DFT results

Crystal  System  Method  Remark  Zinc-67 quadrupolar coupling C_Q [MHz]
a-InGaZnO4 model prepared by cooling at 270 K/ps  Zn atom (bonded to 5 O; to 6 O without the defect; 3.58 Å from the defect) at an O vacancy (charge +2; the missing O was bonded to 3 In and 1 Zn; nearest metals In at 1.8 Å, Zn at 2.2 Å, In at 2.4 Å, In at 2.6 Å and Zn at 3.3 Å)  HSE06 on r²SCAN geometries  such values missed their lab check; a learned potential made the glass; includes a lasting rearrangement of the glass  -17.3